| compound | space group | system | method | remark | effective mass of electrons [m_0] |
|---|---|---|---|---|---|
| Al5As3PSb | Imm2, No. 44 | same cell size and shape as Ga5PAs3Sb | MS-PBEl | doubtful | 0.36 |
| BiO7Sc3 | Cmcm, No. 63 | - | r2SCAN meta-GGA | - | 0.75 |